Calculated properties

Crystal & Symmetry & Theory & Result & measured \\
\hline
orthorhombic FeF$_2$ & Pbcn, no. 60 & r2SCAN+U & mass density 4.25 g/cc & FeF2 (rutile, P42/mnm): density 4.28 g/cm³ \\
Y4Ir & I4/m & r2SCAN & formation energy from the elements -0.40 eV atom⁻¹ & - \\
triclinic Co$_4$Ir$_3$ & P$\bar{1}$, no. 2 & r2SCAN & density of states at the Fermi level with spin-orbit coupling 1.00 per eV per atom; cohesive energy including spin-orbit coupling 5.31 eV atom⁻¹ & - \\
monoclinic La$_4$SnTe$_2$Se & P2/m, no. 10 & r2SCAN+rVV10 & 5d orbital population per La atom (occupied states) 2.1; lanthanum 5d band centre (filled states only, Fermi level at zero) -2.76 eV; 4f orbital population per La atom (occupied states) 0.2; lanthanum 4f band centre (filled states only, Fermi level at zero) -1.98 eV; 5s orbital population per Sn atom (occupied states) 1.3; tin 5s band centre (filled states only, Fermi level at zero) -7.00 eV & - \\
tetragonal K$_2$SrI$_2$Cl$_2$ & I4/mmm, no. 139 & r2SCAN+rVV10 & average volume per atom 39.6 Å^3/atom & - \\
tetragonal LaRuGe & I4/mmm, no. 139 & r2SCAN & 5d orbital population per La atom (occupied states) 2.1; lanthanum 5d band centre (filled states only, Fermi level at zero) -2.40 eV; 4f orbital population per La atom (occupied states) 0.2; lanthanum 4f band centre (filled states only, Fermi level at zero) -1.88 eV; 4d orbital population per Ru atom (occupied states) 7.3; ruthenium 4d band centre (filled states only, Fermi level at zero) -2.33 eV & - \\
cubic GdHO & F$\bar{4}$3m, no. 216 & HSE06 & computed E$_g$ 4.69 eV & - \\
Mg2PdAu & P4/mmm & r2SCAN & spectral width of the indefinite-permittivity range 0.00 eV; mean imaginary part of the interband dielectric function from 800 to 2500 nm 34 & - \\